Calculated properties

r2SCAN meta-GGA gives an O atom (bonded to 2 In and 2 Zn at 2.00 to 2.15 Å) in a-InGaZnO<sub>4</sub> at a low density of 4.75 g/cm³ (melt-quench model no. 6, without defects) (remark: such values missed their lab check; a learned potential made the glass) a quadrupole coupling C_Q of ¹⁷O of -2.79 MHz and a field-gradient asymmetry η of 0.60.
r2SCAN+rVV10 predicts that wurtzite Al0.83Sc0.17N with Y on 2.08% of the cation sites (stress-free, one quasi-random Al39Sc8YN48 cell) has a static permittivity perpendicular to c (at fixed strain) of 8.79 and a static permittivity along c (at fixed strain) of 11.01.
ωB97M-V//ωB97X-D3(BJ) gives gaseous TMCTS (name: 2,4,6,8-tetramethylcyclotetrasiloxane) a vertical ionization energy of 10.29 eV and an adiabatic ionization energy of 9.38 eV.
rev-vdW-DF2 predicts that the HI/Co(0001) adsorption system (remark: this method missed its lab check) has an adsorption energy (negative if bound) of -0.60 eV.
HSE06 on r2SCAN geometries predicts that an O atom (bonded to 2 In and 1 Ga at 1.85 to 2.12 Å) in amorphous In-Ga oxide (In:Ga = 1:1) (defect-free, quenched sample 1) (remark: such values missed their lab check; a learned potential made the glass) has a quadrupole coupling C_Q of ¹⁷O of 6.37 MHz.
HSE06 hybrid DFT predicts that Si-site Cr in beta-silicon nitride (charge-state-specific ground-state geometry) (remark: the supercell may bias an open shell's anisotropy; not checked against measurements) has a lowest principal value of the elastic dipole (positive if it expands the crystal) (charge 0) of 4.8 eV, a middle principal value of the elastic dipole (positive if it expands the crystal) (charge 0) of 8.0 eV and a highest principal value of the elastic dipole (positive if it expands the crystal) (charge 0) of 9.4 eV.
harmonic transition-state theory on optB88-vdW//rev-vdW-DF2 gives the reaction Ru(Me-amd)2(CO)2* + H* → Ru(Me-amd)(CO)2* + HMe-amd* on Ru(10-15) (HMe-amd: N,N'-dimethylacetamidine, Me-amd: N,N'-dimethylacetamidinate) (remark: the same calculation in rev-vdW-DF2 missed its lab check on barriers; a lower path, on which other bonds change too, may exist; only an estimate, as no saddle converged; further bonds break past the saddle) a log10 of the forward rate constant in s⁻¹ (200 °C, per site at unit coverages) of 1.9, a log10 of the forward rate constant in s⁻¹ (300 °C, per site at unit coverages) of 4.0, a log10 of the forward rate constant in s⁻¹ (400 °C, per site at unit coverages) of 5.5 and a log10 of the backward rate constant in s⁻¹ (300 °C, per site at unit coverages) of -6.2.
CCSD(T)//ωB97X-D3(BJ) gives the gas-phase dissociative electron attachment e⁻ + 2-C4F6 → CF3CCCF2 + F⁻ (parent molecule: hexafluoro-2-butyne) (remark: not checked against measurements) a thermochemical threshold energy at 0 K of 1.66 eV.
PBEsol on HSE06 geometries predicts that As on Si's site next to Ge on Si's site in α-quartz SiO2 in P3221 (charge 0, spin 1/2, about C1 symmetry, nucleus: Ge with 4 O at 1.71 to 1.75 Å, part of the defect, 3.0 Å from the atom with the most spin) (remark: this charge is never the stable one; the isotropic part lacks core polarization) has an isotropic ⁷³Ge hyperfine coupling a of 6.95 MHz and an axial ⁷³Ge hyperfine coupling b (A∥ = a + 2b) of 0.24 MHz.
r2SCAN+rVV10 predicts that the reaction H* + H* → H2(g) (recombinative desorption) at the two atoms of one dimer (Ge-H and Ge-H) on H-covered Ge(001)-2×1, strained by −1.5% in its plane (2.48 nm² cell) has a H-H distance at the transition state (a bond that the reaction forms) of 0.96 Å, a Ge-H distance at the transition state (a bond that the reaction breaks, shorter of two) of 1.82 Å, a Ge-H distance at the transition state (a bond that the reaction breaks, longer of two) of 1.95 Å and a lower bound on the transition state's imaginary frequency of 960 cm-1.
PBEsol ΔSCF on r2SCAN+rVV10 geometries gives an F atom (in HF, which has no bond to the surface; bonded to H; donating an H bond to F) of reacted XeF2 (split into Xe (with no bond to the surface), F (on Si) and HF (with H from the slab, with no bond to the surface)) on hydrogen-terminated silicon (111) with one hydrogen atom on each outermost silicon atom (θ = 0.87 nm⁻²) (remark: its lab check passed, but had no case like this; other products may be lower) a core-level F 1s binding energy (from the vacuum level of the adsorbate-free surface, calibrated to one measured line) of 691.11 eV.
ωB97M-V//ωB97X-D3(BJ) gives the O⁻ + MoO(NH<sub>2</sub>) dissociation channel of isolated MoO<sub>2</sub>(NH<sub>2</sub>)⁻ (remark: not checked against measurements) a dissociation energy at 0 K of 6.67 eV.
r2SCAN+rVV10 predicts that Mg-Zr co-doped wurtzite AlN with 16.7% Mg and 16.7% Zr on the cation sites ((0001) film, biaxial strain ε = -3%, one quasi-random cation arrangement in an Al<sub>32</sub>Mg<sub>8</sub>Zr<sub>8</sub>N<sub>48</sub> cell) has a density of 3.833 g/cm³, an effective polar phonon frequency (perpendicular to c) of 617 cm-1 and an effective polar phonon frequency (along c) of 532 cm-1.
scalar-relativistic MP2 predicts that a pair of neutral Fe and Rb atoms in vacuum (pair energy minus the sum of the isolated-atom energies, lowest state found) (remark: not checked against measurements) has an interaction energy (2 Å apart) of 1.323 eV, an interaction energy (2.2 Å apart) of 0.588 eV, an interaction energy (2.4 Å apart) of 0.007 eV and an interaction energy (2.6 Å apart) of -0.326 eV.
transition-state theory on optB88-vdW//r2SCAN+rVV10 gives the reaction [C2H3O2]* + MoCl5 → Cl* + [C2H3O2]MoCl4* at a full inhibitor layer of acetic acid (bound by AcOH → C2H3O2* + ½ H2; 7.4 per nm²), less one molecule per cell, on bare W(110) (1.48 nm² cell, gas at 10 Pa) (remark: not checked against measurements; an upper limit; each molecule is taken to wait as the bound ion; from a constrained structure, not a true saddle; the adsorbed precursor is ionized, so this holds only at about one per cell; the true top may be higher; with estimated vibrations) a log10 of the rate constant of the reaction from the adsorbed state in s⁻¹ (400 °C) of -12.1.
PBEsol on HSE06 geometries predicts that a Ti interstitial defect in monoclinic hafnium oxide (charge +3, spin 1/2, about C1 symmetry, nucleus: O with 1 Ti at 2.15 Å and 4 Hf at 2.20 to 2.44 Å, 2.15 Å from the atom with the most spin) has an isotropic ¹⁷O hyperfine coupling a of -0.26 MHz, an axial ¹⁷O hyperfine coupling b (A∥ = a + 2b) of -4.02 MHz, a quadrupole coupling eQVzz/h of ¹⁷O of -2.51 MHz and a net spin on the atom (in its Voronoi cell) of 0.032 electrons.